Calculated properties

orthorhombic Dy$_2$Ni$_2$Sn(1 1 2) surface (Immm); PET-MAD; transition-state energy E$_{TS}$ for dissociative adsorption of N$_2$ (ML force field for both relaxation and energies): 0.07 eV; MLIP molecular adsorption energy of N$_2$ (MLIP-relaxed structures): -1.14 eV; co-adsorption energy of neighbouring N$_2$ fragments from a machine-learning interatomic potential at its own optimised geometries: -1.03 eV
trigonal LiMgFe$_4$P$_4$(0001) surface (P-3m1); PET-MAD; transition-state energy E$_{TS}$ for dissociative adsorption of N$_2$ (ML force field for both relaxation and energies): 2.65 eV; MLIP molecular adsorption energy of N$_2$ (MLIP-relaxed structures): -0.17 eV; co-adsorption energy of neighbouring N$_2$ fragments from a machine-learning interatomic potential at its own optimised geometries: 1.53 eV